DFT results

the reactant complex (RC) for the abstraction Pt(CH3)2(CO)2(g) + NH2(g) → Pt(CH2)(CH3)(CO)2(g) + NH3(g) (in the doublet electronic state) was studied in ωB97M-V//ωB97X-D3(BJ) (remark: not checked against measurements), where its enthalpy at 298 K relative to the separated reactants equals 0.3 kJ/mol.
the reactant complex of the gas-phase ligand exchange MoBr4 + SiH3N(CH3)2 → Mo(N(CH3)2)Br3 + SiH3Br (triplet) was studied in PW6B95-D3(BJ)//ωB97X-D3(BJ) (remark: not checked against measurements), where its enthalpy at 298 K relative to the separated reactants equals -73.4 kJ/mol.
an intermediate of the gas-phase reaction CoCp(CO)2 + Si(OH)(OSiH3)3 → Co(OH)(CO)2 + Si(OSiH3)3(cyclo[CHCHCHCHCH]) (singlet, with both the old and the new bonds, off the path; second reactant: a molecular model of a lone silanol; surface modeled: silica) was studied in r2SCAN-D4//ωB97X-D3(BJ) (remark: not checked against measurements), where its enthalpy at 298 K relative to the separated reactants equals 175.9 kJ/mol.
the reactant complex of the gas-phase ligand exchange Ru(CH2CHCH2)2(cod) + AlCl3 → Ru(CH2CHCH2)(cod)Cl + Al(CH2CHCH2)Cl2 (singlet; cod: 1,5-cyclooctadiene) was studied in ωB97M-V//ωB97X-D3(BJ) (remark: not checked against measurements), where its enthalpy at 298 K relative to the separated reactants equals -67.7 kJ/mol.
Within PBE0-D3(BJ)//ωB97X-D3(BJ), the reactant complex of the gas-phase ligand exchange SiH2(CH3)(N(CH3)2) + BH3 → SiH3N(CH3)2 + BH2CH3 (singlet spin state) (remark: not checked against measurements) is found to have an enthalpy at 298 K relative to the separated reactants of -144.2 kJ/mol.
the pre-reaction complex of the gas-phase insertion CuI + SiF2 → Cu(SiF2I) (singlet spin state) was studied in PBE0-D3(BJ)//ωB97X-D3(BJ) (remark: not checked against measurements), where its enthalpy at 298 K relative to the separated reactants equals -135.7 kJ/mol.
Within PW6B95-D3(BJ)//ωB97X-D3(BJ), an intermediate of the gas-phase ligand exchange RhCl(CO)2 + SiF4 → RhF(CO)2 + SiClF3 (singlet, with both the old and the new bonds) (remark: not checked against measurements) is found to have an enthalpy at 298 K relative to the separated reactants of -6.5 kJ/mol.
Within PW6B95-D3(BJ)//ωB97X-D3(BJ), the product complex of the gas-phase ligand exchange Mo((CH3)3CN)2(N(CH3)2)2 + AlH(CH3)2 → MoH((CH3)3CN)2(N(CH3)2) + Al(N(CH3)2)(CH3)2 (singlet spin state) (remark: not checked against measurements) is found to have an enthalpy at 298 K relative to the separated reactants of -209.4 kJ/mol.